First-principles data

PBEsol predicts that Br2Cl4CsRbRu (#119) has a ΔH_f of -1.26 eV/atom.

rVV10 gives Nb2P4Si4TaW (#107) (remark: doubtful: it includes the strain energy of another functional's geometry) a ΔH_f of -0.44 eV/atom.